AlVAs2I2 (space group Amm2), +3% uniaxial strain along [100], other dimensions held; DFT-LDA; D(E) averaged from about 0.4 eV below to about 0.4 eV above EF: 0.622 states/eV per atom; maximum site-projected spin moment: 2.384 Bohr magnetons